* Ba₂TiTaO₆ (P4/mmm, No. 123): DFT-LDA magnetization M 0.00 Bohr magnetons per atom
* Sr₄V₂O₇ (Cmce, No. 64): r²SCAN magnetization M 0.00 Bohr magnetons per atom
* CoAl (C2/m, No. 12), FM: GGA-PBE magnetization M 0.15 Bohr magnetons per atom
* MnFe₂Co₂Ni₇ (Amm2, No. 38), (001) in-plane biaxial strain of -3.6%: GGA-PBEsol magnetization M 1.27 Bohr magnetons per atom
* Sr₃V₂IrO₉ (C2/c, No. 15): PBE+U magnetization M 0.07 Bohr magnetons per atom
* CrFeB₂ (I4₁md, No. 109), under uniaxial strain of -1% in the [110] direction: GGA-PBE magnetization M 0.48 Bohr magnetons per atom
* Zr₄Mo₅Fe₃ (C2/m, No. 12): GGA-PBE magnetization M 0.34 Bohr magnetons per atom
* Cs₂OsCl₃Br₃ (Fmm2, No. 42): GGA-PBE magnetization M 0.22 Bohr magnetons per atom
* VSnS4 (C2/m), +2.4% uniaxial strain along [001], other dimensions held: PBE+D3(BJ) magnetization M 0.11 Bohr magnetons per atom
* MnPS₃ (C2/m, No. 12), sheared by +5.4% between the [010] and [100] axes: PBE0 magnetization M 0.00 Bohr magnetons per atom
* KCrO₂ (C2/m, No. 12), (100) in-plane biaxial strain of -2%: GGA-PBEsol magnetization M 0.00 Bohr magnetons per atom
* Mn₂Sb₂Ga₂O₉ (Pbam, No. 55): r²SCAN magnetization M 0.00 Bohr magnetons per atom
* GdPtHgAg (F4̄3m, No. 216): GGA-PBEsol magnetization M 1.78 Bohr magnetons per atom
* Li₂Cr₃NbO₈ (R3̄m, No. 166): GGA-PBE (remark: not the ground state) magnetization M 0.64 Bohr magnetons per atom
* RuCo₃Cu₂ (Pmmm, No. 47): DFT-LDA magnetization M 0.84 Bohr magnetons per atom
* FeAu₂Ni (P4/mmm, No. 123): vdW-DF-C09 (remark: not the ground state) magnetization M 0.93 Bohr magnetons per atom
* Ti₃ReS₈ (P6̄m2, No. 187), at a pressure of 0.5 GPa: GGA-PBE magnetization M 0.00 Bohr magnetons per atom
* V₃Mn₃Sn₂ (Pm, No. 6): r²SCAN (remark: doubtful) magnetization M 0.85 Bohr magnetons per atom
* PtNi2 (P-3m1): AM05 magnetization M 0.56 Bohr magnetons per atom
* MnRhAuSn (F-43m), at 15 GPa: r²SCAN magnetization M 1.06 Bohr magnetons per atom
* Ba₂TaRuO₆ (P4/mmm, No. 123): GGA-PBEsol magnetization M 0.07 Bohr magnetons per atom
* ThCr2Si2-type LaCo2P2 (I4/mmm): GGA-PBEsol magnetization M 0.18 Bohr magnetons per atom; vs measured: saturation moment per atom 0.16 μB
* face-centered cubic Co: RPBE magnetization M 1.72 Bohr magnetons per atom; vs measured: saturation moment per atom 1.7 μB (fcc, approximate value)
* KCrH₃ (Pm3̄m, No. 221): DFT-LDA magnetization M 0.79 Bohr magnetons per atom
* MnNiV₂O₇ (C2, No. 5): GGA-PBE (remark: not the ground state) magnetization M 0.64 Bohr magnetons per atom
* La₃RuAl₂O₉ (Cmmm, No. 65): HSE magnetization M 0.04 Bohr magnetons per atom
* Ir₄CoCu₄Al₇ (Cmm2, No. 35), (100) in-plane biaxial strain of -2.25%: r²SCAN magnetization M 0.19 Bohr magnetons per atom
* rutile MnF2 (P42/mnm): r2SCANh magnetization M 0.00 Bohr magnetons per atom
* CoPtAl₂ (P4/mmm, No. 123), in the CoNiAl₂ lattice: GGA-PBE magnetization M 0.18 Bohr magnetons per atom
* Na₂CuF₄ (P2₁/c, No. 14), (100) in-plane biaxial strain of +0.75%: GGA-PBEsol magnetization M 0.14 Bohr magnetons per atom
* MgCo₂O₃ (P3m1, No. 156), at a pressure of 16 GPa: GGA-PBEsol magnetization M 0.85 Bohr magnetons per atom
* Fe₄CoPtNi₄ (Pm, No. 6): r²SCAN magnetization M 1.65 Bohr magnetons per atom